Simulation summary

According to DFT-LDA, MgZnInAl2 (I4mm) has a density of states within about 0.2 eV of the Fermi level of 0.256 states/eV per atom.
According to GLLB-SC, ordered PbCdS$_{0.5}$Se$_{1.5}$ (P3m1, no. 156) has a mean electron effective mass of 0.42 m_e.